* the gas-phase reaction B(OiPr)3 → B(OiPr)2 + OiPr: PBE0-D3(BJ) B-O bond length to the leaving ligand in the reactant 1.364 angstrom, overall Wiberg-Mayer bond order between the leaving ligand and the rest of the complex 1.07, k_rel (relaxed force constant) of the bond undergoing dissociation 602 N/m, q_Bader(leaving ligand) in the reactant -0.79 e, vertical bond dissociation energy, electronic energy only 570 kJ mol⁻¹
* L21 Ni2ZnGe: RPBE + Boltzmann transport with electron-phonon scattering (remark: the same calculation in r2SCAN missed its lab check) phonon-limited electrical resistivity at 295 K 31.0 micro-ohm cm, λ_mfp at 295 K, from ρλ/ρ_e-ph 2.40 nm